Calculated properties

MACE-MPA-0 (machine-learned potential) gives Cu2SrO4 in I4_1/a, no. 88 a formation energy of -1.43 eV atom⁻¹.
rSCAN gives NiBaO2 in Cmcm, no. 63 (under biaxial strain of +2.4% in the (100) plane) a calculated energy band gap of 0.81 eV.
HSE06 gives KCsTeF6 in P312, no. 149 a calculated lowest direct bandgap of 5.410 eV and a median optical transition energy E_med of 11.94 eV.
PBEsol predicts that Pb2Ir3Co3Ca4 in R-3m, no. 166 has a magnetic moment of 0.27 μB/atom.
r2SCAN gives VZrRuN2 in R3m, no. 160 a crystal density of 7.509 g/cm³, a mean NN distance of 2.094 Å, a cell length a of 3.150 Å, a c of 20.94 Å and a mean bond length between the V site and its 3 nearest neighbours of 2.097 Å.
r2SCAN-L gives Bi5As4Se in Immm, no. 71 a calculated energy band gap of 0.00 eV.
LDA gives SnW2Se4Te2 in P3m1, no. 156 a mean density of states in a window of roughly ±0.2 eV centred on E_F of 0.255 states/eV per atom.
M05-2X gives C10H6S2 in P-1, no. 2 (at 4 GPa) a calculated energy band gap of 5.22 eV.
r2SCAN gives LaTiNO2 in I212121 (remark: doubtful) a m_h* (harmonic average over directions) of 0.929 m_e.
PBEsol predicts that BiAuCs2 in Cmcm, no. 63 has an arithmetic mean of the Voigt and Reuss shear moduli of 4.39 GPa, a Hill-averaged Young's modulus of 11.79 GPa, a ν_H of 0.342, a polycrystalline longitudinal elastic wave velocity v_l of 1.666 km/s and a polycrystalline transverse sound velocity of 0.816 km/s.
HSE06 gives Fr4ZnP2 in R-3m a cell volume per atom of 45.7 A^3/atom.
PBEsol gives CdMoNbC in P-3m1, no. 164 a cell volume per atom of 14.8 A^3/atom.
PBEsol gives CuNiLaNaAs2 in P-6m2, no. 187 (under biaxial strain of -0.8% in the (0001) plane) a mean density of states in a window of roughly ±0.4 eV centred on E_F of 0.510 states/eV per atom, an energy relative to the unstrained structure of 1.665 meV per atom and a mean biaxial stress (tension positive) of -1.706 GPa.
r2SCAN gives PtPdSi2 in Pmc2_1, no. 26 a formation energy of -0.60 eV atom⁻¹.
r2SCAN+rVV10 gives Co5CuAl4 in P4/mmm (at 5 GPa) a cell volume per atom of 10.9 A^3/atom.
PBEsol predicts that PdSrO3 in P6_3/mmc, no. 194 has a m_h* (harmonic average over directions) of 2.033 m_e.
r2SCAN predicts that Ag5Au4 in I4/mmm, no. 139 has a cell volume per atom of 17.4 A^3/atom.
r2SCAN predicts that Co2CuFeLa4Ge8 in Cm, no. 8 has a minimum first-shell distance around Ge of 2.287 Å and a maximum first-shell Ge–neighbour separation r_max of 2.604 Å.
PBEsol predicts that Zr2SrBaO6 in Imm2, no. 44 (+2% [100] uniaxial strain) (remark: doubtful) has a m_h* (harmonic average over directions) of 2.452 m_e.
MACE-MPA-0 (machine-learned potential) gives Cu2AgI4 in P-42m, no. 111 a cell volume per atom of 33.7 A^3/atom.
PBEsol predicts that PtNiCoTa in F-43m, no. 216 has a cell volume per atom of 13.0 A^3/atom.
PBEsol predicts that Al7P2NSb4 in R3m, no. 160 has a mean density of states in a window of roughly ±0.4 eV centred on E_F of 0.131 states/eV per atom.
r2SCAN predicts that ScBa2Se4 in I4/mmm, no. 139 has a cell volume per atom of 31.3 A^3/atom.
PBEsol gives CdCuF5 in C2/m, no. 12 a mean density of states in a window of roughly ±0.2 eV centred on E_F of 0.194 states/eV per atom, a spin polarization around the Fermi energy of 43.77 % and a largest atomic spin magnetic moment of 0.595 μ_B.